First-principles data

crystal	space group	case	functional	result
AgSr2	Pnnm, #58	under 2 GPa pressure	OFR2	cell volume per atom 38.5 A^3/atom
Be3Ba3AsP2H3	R3, #146	-	r2SCAN+D3(BJ)	mean clamped-ion dielectric constant 8.092; directionally averaged long-wavelength refractive index 2.845; double refraction (n_e − n_o) -0.151